With r²SCAN+rVV10, we obtain for the reaction Si-C + HCl → Si-Cl + H-C of one molecule with one Si-C bond in amorphous silicon oxycarbide with 9% C and no H (modelled as Si42C10O64) (at one 1.89 Å bond picked as typical, with the attacked Si bonded to 3 O and 1 C, and the leaving C to 4 Si at angles of 107°, 114° and 117° to the bond, with the molecule beside it, before it reacts) (remark: the glass is a bond-switching model) a Bader charge of the attacked Si of 3.14 e, a Bader charge of the leaving C of -2.73 e, a Bader charge of the molecule's Cl of -0.45 e and a Bader charge of the transferred H of 0.43 e.
With r²SCAN+rVV10, we obtain for the reaction Si-O + HBr → Si-Br + H-O of one molecule with one Si-O bond in organosilicate glass (SiCOH) with one methyl group to three Si (modelled as Si30C10O55H30) (at one 1.62 Å bond picked for a low transition state, with the attacked Si bonded to 4 O, and the leaving O to 2 Si at an angle of 122° to the bond, with the molecule beside it, before it reacts) (remark: the glass is a bond-switching model) a Bader charge of the attacked Si of 3.25 e, a Bader charge of the leaving O of -1.62 e, a Bader charge of the molecule's Br of -0.19 e and a Bader charge of the transferred H of 0.19 e.
Calculations on the reaction Si-O + HCl → Si-Cl + H-O of one molecule with one Si-O bond in glassy SiO2 of low density (empty glass, r(Si–O) = 1.64 Å, one bond chosen for a low product energy, attacked SiO_4, leaving OSi_2, angle to the bond 134°) with r²SCAN+rVV10 (remark: the glass is a bond-switching model) yield a Bader charge of the attacked Si of 3.27 e and a Bader charge of the leaving O of -1.63 e.
Calculations on the reaction Si-O + HCl → Si-Cl + H-O of one molecule with one Si-O bond in Si40O40N18C10H14 model of amorphous SiOCN with 11 at.% hydrogen (at one 1.63 Å bond picked for a low transition state and for a low product, with the attacked Si bonded to 4 O, and the leaving O to 2 Si at an angle of 144° to the bond, before the molecule comes) with r²SCAN+rVV10 (remark: the glass is a bond-switching model) yield a Bader charge of the attacked Si of 3.26 e and a Bader charge of the leaving O of -1.63 e.
Calculations on the reaction Si-O + H2 → Si-H + H-O of one molecule with one Si-O bond in amorphous-phase La2Si2O7 (at one 1.59 Å bond picked for a low transition state, with the attacked Si bonded to 4 O, and the leaving O to 1 Si and 2 La at angles of 94° and 114° to the bond, before the molecule comes) with r²SCAN+rVV10 (remark: a learned potential made the glass) yield a Bader charge of the attacked Si of 3.21 e and a Bader charge of the leaving O of -1.56 e.
Calculations on the reaction Si-CH3 + CH3OH → Si-OCH3 + CH4 of one molecule with one Si-CH3 bond in organosilicate glass (SiCOH) with one methyl group to each Si (modelled as Si22C22O33H66) (at one 1.85 Å bond picked for a low product, with the attacked Si bonded to 3 O and 1 C, and the leaving C to 3 H and 1 Si at angles of 111°, 111° and 112° to the bond, at the transition state) with r²SCAN+rVV10 (remark: the glass is a bond-switching model) yield a Bader charge of the attacked Si of 3.20 e, a Bader charge of the leaving C of -0.64 e, a Bader charge of the molecule's O of -1.33 e and a Bader charge of the transferred H of 0.57 e.
With r²SCAN+rVV10, we obtain for the reaction Si-O + HCl → Si-Cl + H-O of one molecule with one Si-O bond in a-SiOₓ (x = 1.75, Si40O70 model) (post-reaction structure for a 1.63 Å scissile bond chosen as representative, where the attacked silicon had 4 O ligands and the leaving oxygen bound 2 Si at 137° to the bond) (remark: the glass is a bond-switching model) a Bader charge of the attacked Si of 3.18 e, a Bader charge of the leaving O of -1.46 e, a Bader charge of the molecule's Cl of -0.75 e and a Bader charge of the transferred H of 0.65 e.
With r²SCAN+rVV10, we obtain for the reaction Si-N + HBr → Si-Br + H-N of one molecule with one Si-N bond in Si52N56H16 model of Si-rich a-SiN:H with 13% hydrogen content (at one 1.75 Å bond picked as typical, with the attacked Si bonded to 1 H and 3 N, and the leaving N to 3 Si at angles of 108° and 133° to the bond, before the molecule comes) (remark: the glass is a bond-switching model) a Bader charge of the attacked Si of 2.99 e and a Bader charge of the leaving N of -2.30 e.
With r²SCAN+rVV10, we obtain for the reaction Si-C + H2S → Si-SH + H-C of one molecule with one Si-C bond in organosilicate glass (SiCOH) with CH2 as a quarter of its bridges (modelled as Si32C16O48H32) (at one 1.87 Å bond picked for a low transition state, with the attacked Si bonded to 2 O and 2 C, and the leaving C to 2 H and 2 Si at angles of 109°, 110° and 111° to the bond, before the molecule comes) (remark: the glass is a bond-switching model) a Bader charge of the attacked Si of 3.04 e and a Bader charge of the leaving C of -1.44 e.
Calculations on the reaction Si-H + HBr → Si-Br + H2 of one molecule with one Si-H bond in amorphous Si46N32C26H28 (SiCN:H, [H] = 21 at.%) (at one 1.49 Å bond picked for a low transition state, with the attacked Si bonded to H at 1.49, N at 1.81, C at 1.94 and C at 2.13 Å, and the leaving H to 1 Si, before the molecule comes) with r²SCAN+rVV10 (remark: the glass is a bond-switching model) yield a Bader charge of the attacked Si of 2.63 e and a Bader charge of the leaving H of -0.67 e.
With r²SCAN+rVV10, we obtain for the reaction Si-N + H2S → Si-SH + H-N of one molecule with one Si-N bond in amorphous-phase Si2N2O (TS, representative 1.75 Å bond, attacked Si with 1 O + 3 N neighbours, leaving N with 3 Si neighbours at 87° and 134° to the bond) (remark: a learned potential made the glass; the attacked bond doesn't fully break) a Bader charge of the attacked Si of 3.09 e, a Bader charge of the leaving N of -2.09 e, a Bader charge of the molecule's S of -0.40 e and a Bader charge of the transferred H of 0.31 e.
With r²SCAN+rVV10, we obtain for the reaction Si-Si + H2S → Si-SH + H-Si of one molecule with one Si-Si bond in amorphous Si40C44H60 (SiC:H, [H] = 42 at.%) (at one 2.4 Å bond picked for a low transition state, with the attacked Si bonded to 3 C and 1 Si, and the leaving Si to 3 C and 1 Si at angles of 96°, 101° and 118° to the bond, with the molecule beside it, before it reacts) (remark: the glass is a bond-switching model) a Bader charge of the attacked Si of 2.11 e, a Bader charge of the leaving Si of 2.01 e, a Bader charge of the molecule's S of 0.00 e and a Bader charge of the transferred H of 0.00 e.
Calculations on the reaction Si-O + H2S → Si-SH + H-O of one molecule with one Si-O bond in amorphous-phase HfSiO4 (at one 1.63 Å bond picked for a low transition state, with the attacked Si bonded to 4 O, and the leaving O to 1 Si and 1 Hf at an angle of 121° to the bond, before the molecule comes) with r²SCAN+rVV10 (remark: a learned potential made the glass) yield a Bader charge of the attacked Si of 3.24 e and a Bader charge of the leaving O of -1.44 e.
With r²SCAN+rVV10, we obtain for the reaction Si-O + HBr → Si-Br + H-O of one molecule with one Si-O bond in amorphous-phase MgSiO3 (at one 1.64 Å bond picked for a low transition state, with the attacked Si bonded to 4 O, and the leaving O to 2 Si and 1 Mg at angles of 124° and 130° to the bond, at the transition state) (remark: a learned potential made the glass; other bonds change too) a Bader charge of the attacked Si of 3.15 e, a Bader charge of the leaving O of -1.55 e, a Bader charge of the molecule's Br of -0.65 e and a Bader charge of the transferred H of 0.61 e.
With r²SCAN+rVV10, we obtain for the reaction Si-O + H2S → Si-SH + H-O of one molecule with one Si-O bond in amorphous SiO2 with one OH group to six Si (modelled as Si36O75H6) (at one 1.63 Å bond picked for a low transition state, with the attacked Si bonded to 4 O, and the leaving O to 2 Si at an angle of 136° to the bond, before the molecule comes) (remark: the glass is a bond-switching model) a Bader charge of the attacked Si of 3.26 e and a Bader charge of the leaving O of -1.62 e.
Calculations on the reaction Si-O + H2 → Si-H + H-O of one molecule with one Si-O bond in a-SiOₓ (x = 1.5, Si44O66 model) (at one 1.66 Å bond picked for a low transition state, with the attacked Si bonded to 2 O and 2 Si, and the leaving O to 2 Si at an angle of 147° to the bond, at the transition state) with r²SCAN+rVV10 (remark: the glass is a bond-switching model) yield a Bader charge of the attacked Si of 1.70 e, a Bader charge of the leaving O of -1.52 e, a Bader charge of the molecule's attacking H of -0.57 e and a Bader charge of the transferred H of 0.54 e.
Calculations on the reaction Si-O + H2 → Si-H + H-O of one molecule with one Si-O bond in amorphous Zn2SiO4 (at one 1.62 Å bond picked for a low transition state, with the attacked Si bonded to 4 O, and the leaving O to 1 Si and 2 Zn at angles of 120° and 141° to the bond, with the molecule beside it, before it reacts) with r²SCAN+rVV10 (remark: a learned potential made the glass) yield a Bader charge of the attacked Si of 3.24 e, a Bader charge of the leaving O of -1.49 e, a Bader charge of the molecule's attacking H of -0.01 e and a Bader charge of the transferred H of 0.01 e.
Calculations on the reaction Si-Si + HCl → Si-Cl + H-Si of one molecule with one Si-Si bond in a-Si:H (10% H, H12Si108 cell) (at one 2.43 Å bond picked for a low product, with the attacked Si bonded to 4 Si, and the leaving Si to 4 Si at angles of 62°, 91° and 119° to the bond, in the product) with r²SCAN+rVV10 (remark: a learned potential made the glass; the molecule falls apart with no barrier) yield a Bader charge of the attacked Si of 0.14 e, a Bader charge of the leaving Si of 0.70 e, a Bader charge of the molecule's Cl of -0.80 e and a Bader charge of the transferred H of -0.62 e.